EtNH2 adsorbed on bare cubic TaN(100), distorted, non-dissociative adsorption, θ = 0.65 nm⁻² by r2SCAN+rVV10 (remark: the thin slab distorts; the surface is metastable, as it has a lower form) => shortest bond from adsorbate N to surface Ta 2.28 Å, largest adsorption-induced change in C-N bond length 0.016 Å